Simulation summary

| formula | space group | functional | electronic density of states at the Fermi level N(E_F) [per eV per atom] |
|---|---|---|---|
| MgInGa3 | P2_1/c | DFT (r2SCAN) | 0.31 |
| MgPt2Al5 | Immm | DFT (r2SCAN) | 0.33 |
| Hf6PtAs2 | P-62m | DFT (r2SCAN) | 0.53 |
| YNi12 | I4/mmm | DFT (r2SCAN) | 1.47 |
| Ta5Nb6Au | Immm | DFT (r2SCAN) | 0.90 |
| Remeika phase Pr3Rh4Sn13 | - | DFT (r2SCAN) | 0.31 |
| MgAg7Zn2Sb2 | Cmmm | DFT (r2SCAN) | 0.28 |
| Sr2Au2In | C2/c | DFT (r2SCAN) | 0.62 |
| Sc3TiC2Se2 | P3m1 | DFT (r2SCAN) | 0.35 |
| MgRh2Al3 | Cmcm | DFT (r2SCAN) | 0.28 |
| Sr2Mg4Au3In | P-4m2 | DFT (r2SCAN) | 0.52 |
| ScIrSi | Pnma | DFT (r2SCAN) | 0.26 |
| Mg3Pd12Al | P4/mmm | DFT (r2SCAN) | 0.88 |
| Y5ZrBi6 | C2/m | r2SCAN+rVV10 | 0.26 |
| La2Ag2Al3 | Cmcm | DFT (r2SCAN) | 0.71 |
| CoRhAl2 | P4/mmm | DFT (r2SCAN) | 0.22 |
| Sr3Pd3Ga2 | Pnma | DFT (r2SCAN) | 0.34 |
| MgAg | Pnma | DFT (r2SCAN) | 0.31 |
| ScZr9O20 | P1 | DFT (r2SCAN) | 0.24 |
| Mn2As3 | R-3c | DFT (r2SCAN) | 0.35 |
| CaYNiO4 | I4mm | r2SCAN+U | 0.12 |
| RhAu2Zn4 | I4/mmm | DFT (r2SCAN) | 0.37 |
| Sc6PtP2Se3 | C2/m | DFT (r2SCAN) | 0.51 |
| Ni24Pt5 | I-43m | DFT (r2SCAN) | 1.20 |
| Sr3Cu2Zn4 | C2/m | DFT (r2SCAN) | 0.66 |
| YAg2Zn | Cmcm | DFT (r2SCAN) | 0.61 |
| Mg17CoAl11 | Cm | DFT (r2SCAN) | 0.34 |
| BaCu2Zn5 | Immm | DFT (r2SCAN) | 0.49 |
| Sc2TiSnC | P4/mmm | DFT (r2SCAN) | 0.50 |
| Zn2GeAs3 | Cc | DFT (r2SCAN) | 0.36 |
| VZn6 | Fm-3m | DFT (r2SCAN) | 0.45 |
| Nb7Rh | R-3m | DFT (r2SCAN) | 0.74 |